Simulation summary

When KLi2SbSe4 in I-42m is calculated with GGA-PBEsol, the hole mass (harmonic mean over directions) is 1.062 m_e, the shear modulus (Hill average) is 11.58 GPa, the Young's modulus (Hill average) is 29.80 GPa, the elastic constant C11 is 45.63 GPa and the elastic constant C12 is 23.35 GPa.

We ran AM05 on Zn2Ge2SbP3 in #5 and found that its hole mass (harmonic mean over directions) is 0.149 m_e.

When Ga4Cu2P2Se3S in #5 is calculated with r²SCAN, the hole mass (harmonic mean over directions) is 0.288 m_e, the shear modulus (Hill average) is 39.59 GPa, the Young's modulus (Hill average) is 101.6 GPa, the energy of mixing from CuGa2PSe2 and CuGa2PS2 in the I-4m2 structure is 0.421 meV/atom, the Poisson's ratio (Hill average) is 0.283 and the longitudinal speed of sound in a polycrystal is 5.153 km/s.

When Zn2Mg2Se3Te in #8 is calculated with MS1, the hole mass (harmonic mean over directions) is 0.381 m_e.

We ran TASK on GaSBr in #31 (remark: doubtful) and found that its hole mass (harmonic mean over directions) is 1.287 m_e.

We ran DFT-LDA on GaIn3TeSe3 in #6 (remark: doubtful: the gap is so narrow that the bands may be inverted) and found that its hole mass (harmonic mean over directions) is 0.096 m_e.

We ran DFT-LDA on TlCsO2 in #12 (remark: doubtful) and found that its hole mass (harmonic mean over directions) is 1.506 m_e.

We ran optPBE-vdW on RbKCs2Te2Se4 in #8 (remark: doubtful) and found that its hole mass (harmonic mean over directions) is 1.250 m_e.

When HfK2H6 in #189 is calculated with WC, the hole mass (harmonic mean over directions) is 2.511 m_e.

When CoZnMg2F8 in #2 is calculated with GGA-PBEsol (remark: doubtful), the hole mass (harmonic mean over directions) is 7.455 m_e.

When AgNa2AsS4 in #82 is calculated with DFT-LDA, the hole mass (harmonic mean over directions) is 1.272 m_e.

When MgCu2TiS4 in I-4 is calculated with HLE17, the hole mass (harmonic mean over directions) is 1.604 m_e.

When ordered Si0.75Ge0.25S2 in #121 is calculated with rev-vdW-DF2, the hole mass (harmonic mean over directions) is 0.948 m_e, the shear modulus (Hill average) is 19.87 GPa, the Young's modulus (Hill average) is 50.15 GPa, the highest zone-centre vibration of the computed cell is 615.2 cm⁻¹, the energy of mixing from GeS2 and SiS2 in the P42/nmc structure is 0.003 meV/atom and the Poisson's ratio (Hill average) is 0.262.

When a 2D form of As2O3 in #5 (3-layer-thick film) is calculated with BEEF-vdW, the hole mass (harmonic mean over directions) is 1.127 m_e.

When GaInRb2As2O in #8 is calculated with HSE (remark: doubtful), the hole mass (harmonic mean over directions) is 0.408 m_e.

We ran AM05 on Sr3CaS4 in P4/mmm and found that its hole mass (harmonic mean over directions) is 0.498 m_e.

When Ag6RbCsTe2S2 in #8 is calculated with HISS+SOC, the hole mass (harmonic mean over directions) is 0.657 m_e and the energy of mixing from CsRbAg6Te4 and CsRbAg6S4 in the C2/m structure is 7.987 meV/atom.

When Mg3Se2Te in #9 is calculated with HISS (remark: doubtful), the hole mass (harmonic mean over directions) is 0.884 m_e.

We ran BEEF-vdW on MnSrTeO6 in #149 and found that its hole mass (harmonic mean over directions) is 3.265 m_e and its largest spin moment on one atom is 2.708 μB.

We ran r²SCAN on Cd8TeSe4S3 in Cm and found that its hole mass (harmonic mean over directions) is 0.312 m_e and its energy of mixing from Cd2SeS and Cd2TeSe in the Pmc21 structure is 11.41 meV/atom.

When Bi3Ra2SbO12 in #5 is calculated with r²SCAN (remark: doubtful), the hole mass (harmonic mean over directions) is 4.329 m_e.

We ran r2SCAN+D3(BJ) on V2SrO6 in #12 and found that its hole mass (harmonic mean over directions) is 1.599 m_e.

When a 2D form of Mo3W2S9Se in #8 (number of layers: 1) is calculated with rVV10 (remark: doubtful), the hole mass (harmonic mean over directions) is 0.537 m_e.

We ran r2SCAN+D3(BJ) on Rb2PdO2 in Cmc21 and found that its hole mass (harmonic mean over directions) is 2.229 m_e.